{"formula": "amorphous InGaZnO4 generated with a cooling rate of 3 K/ps", "case": "In atom (neighbours O at 2.01, 2.03, 2.05 and 2.14 Å; nearest metal Zn at 2.86 Å; 2.47 Å from the defect) at an O vacancy (charge +2; the missing O was bonded to 1 In, 1 Ga and 2 Zn; nearest metals Zn at 2.1 Å, Zn at 2.3 Å, In at 2.5 Å, Zn at 3.0 Å and Ga at 3.1 Å)", "xc": "r2SCAN ΔSCF", "remark": "not checked against measurements; a learned potential made the glass; includes a lasting rearrangement of the glass; without the cell's charged background, about 0.2 eV higher per unit of positive charge", "In 3d XPS binding energy shift vs. the mean over In atoms in the defect-free film [eV]": 0.35}